compound & case & functional & remark & Co–Cl bond length [Å] & Co–OH distance [Å] & distance from Co to the nearest coordinated water oxygen [Å] & longest Co–OH2 bond length [Å] \\
\hline
[CoCl2(OH)(H2O)3] in aqueous solution & octahedral, singlet & B3LYP-D4/C-PCM with no outer waters & a closed shell was kept, though an open one is lower & 2.240 & 1.850 & 1.989 & 2.009 \\